First-principles data

[PBEsol] Be3SnS2Te2 [P3m1], at 6 GPa (remark: without LO-TO splitting): top optical phonon = 703 cm⁻¹
[GFN1-xTB (tight binding)] Ga3AlPAs3 [P3m1], -1% biaxial strain in the (0001) plane (remark: without LO-TO splitting): top optical phonon = 345 cm⁻¹